Computed values

1. Rh₂CoCr (Pmmm, no. 47): r2SCAN ε″ (interband, 0.5 eV) 108, ε″ (interband, 0.75 eV) 85, ε″ (interband, 1 eV) 74, ε″ (interband, 1.25 eV) 56, ε″ (interband, 1.5 eV) 41, ε″ (interband, 2 eV) 27
2. Sn₄AuBa (Cmcm, no. 63): r2SCAN ε″ (interband, 0.5 eV) 63, ε″ (interband, 0.75 eV) 48, ε″ (interband, 1 eV) 41, ε″ (interband, 1.25 eV) 33, ε″ (interband, 1.5 eV) 31, ε″ (interband, 2 eV) 26
3. YCI (C2/m, no. 12): r²SCAN+rVV10 ε″ (interband, 3 eV) 3.6, ε″ (interband, 5 eV) 2.6
4. IrZn8Ga2 (C2/m): r2SCAN ε″ (interband, 0.5 eV) 62, ε″ (interband, 0.75 eV) 54, ε″ (interband, 1 eV) 43, ε″ (interband, 1.25 eV) 36, ε″ (interband, 1.5 eV) 31, ε″ (interband, 2 eV) 29